Si(100)-(2×1), with one H on each dimer atom, etch step (*Si)2(*SiH)SnH + HCl(g) → (*Si)(*SiH)SnHCl + *SiH (HCl breaking the Sn-Si back bond; Sn in place of the reacting Si atom), 1.18 nm² cell | r2SCAN+rVV10 | change in outward dipole moment per cell after the reaction step and removal of any gaseous product, relative to the surface before the step -0.27 e Å
amorphous SiO2 with 1.4 free OH per nm², etch step (*O)3SiF + HF(g) + NH3(g) → (*O)2SiF2 + *OH + NH3(g) (HF breaking the Si-O back bond, with NH3 as the proton's relay), at the Si that starts bonded to F at 1.58, O at 1.63, O at 1.63 and O at 1.65 Å, whose 1.65 Å bond breaks, 1.45 nm² cell | r2SCAN+rVV10 (remark: one patch of a glass that a learned potential made; one site of one small amorphous model; the surface is metastable, as it has a lower form) | change in outward dipole moment per cell after the reaction step and removal of any gaseous product, relative to the surface before the step -0.05 e Å
monoclinic HfO2(001) bearing 7.6 bridging OH per nm² (hydroxylated), reaction O-H* + O-TiCl3* → (O)2TiCl2* + HCl (later ligand exchange; following O-H* + TiCl4 → O-TiCl3* + HCl; the grafted Ti is bonded to two O and one OH of the surface), simulation cell of area 1.06 nm² | r2SCAN+rVV10 | outward dipole moment change Δμ per cell after the reaction step, relative to the surface before it, excluding any gas-phase product 0.28 e Å
Ge(110), with one H on each top Ge atom, etch step Cl2(g) → Cl (on a further Ge) + Cl (on the site's own Ge and its neighbour Ge), with the surface's Ge-Ge and Ge-Ge (the named bond) parted (the first reaction of Cl2 near the Ge-Ge chain bond of (*Ge)(*GeH)2GeCl), 1.36 nm² cell | r2SCAN+rVV10 | Δμ⊥ per cell (initial surface → TS, outward positive) -0.64 e Å | Hirshfeld atomic charge q(Ge) of the reacting atom at the TS 0.15 e | change Δp in the outward component of the cell's electric dipole moment from the starting surface to the final state with products adsorbed -0.25 e Å
bare Si0.5Ge0.5(100) in the p(2×2) buckled-dimer reconstruction, etch step SF4(g) → F (on 1 Si) + SF3 (on 1 Ge) (SF4 breaking its S-F bond), in-plane cell area of 1.22 nm² | r2SCAN+rVV10 (remark: one random arrangement of the alloy) | change Δp in the outward component of the cell's electric dipole moment from the starting surface to the final state with products adsorbed -0.29 e Å